r²SCAN+rVV10 run on SiI₄ adsorbed on α-quartz SiO₂(0001) with 9.7 × 10¹⁴ geminal silanols per cm², not dissociated, surface concentration 0.70E14 cm-2 finished: shortest nonbonded distance from adsorbate I to surface O = 3.54 Å, largest change in I-Si bond length on adsorption = 0.009 Å